## MgHgZn2Se4 (No. 115), biaxial ε∥ = -3%, (001) plane
PBEsol+D3(BJ) results
calculated band gap: 0.75 eV

## Tl4SbBi3 (No. 215)
PBEsol results
remark: without LO-TO splitting
top zone-centre optical mode: 130 cm^-1